{"formula": "monoclinic Al5As2GaSb4", "sg": "#5", "xc": "DFT (LDA)", "ΔE_mix vs. I-4m2 Ga3AsSb2 and I-4m2 Al3AsSb2 [meV per atom]": 5.935, "reciprocal of the direction-averaged inverse hole effective mass [mₑ]": 0.169}